When NiAl(110) deposited on YF$_3$(001) is calculated with r2SCAN+rVV10, the metal–substrate distance is 1.97 Å.
When the Si$_{0.25}$Ge$_{0.75}$/Si$_{0.875}$Sn$_{0.125}$ heterojunction (substrate: Ge(001)) is calculated with HSE06 with spin–orbit coupling, the conduction band offset ΔE$_c$ (positive if lower in Si$_{0.25}$Ge$_{0.75}$) is -0.402 eV and the calculated band gap E$_g$ of Si$_{0.25}$Ge$_{0.75}$ is 0.788 eV.
We ran dielectric-dependent PBE0 on amorphous Ti$_{0.7}$Ta$_{0.3}$O$_{2.15}$ on 4H-SiC (remark: a learned potential made the glass) and found that its calculated E$_g$ (insulator) is 4.88 eV.
When the Mg(0001)/1L PtTe$_2$ junction is calculated with r2SCAN+rVV10 with HSE06 band edges (remark: this method failed a lab check: a barrier's change between two contacts, against spectra), the n-type Schottky barrier is 0.845 eV and the p-type Schottky barrier is -0.194 eV.